First-principles data

At the DFT-LDA level, tetragonal Co2ZrSi2 (I4/mmm) ([110] axis strained uniaxially by -0.75%) (remark: without LO-TO splitting) shows a maximum zone-center phonon frequency (no LO-TO splitting) of 522 cm-1.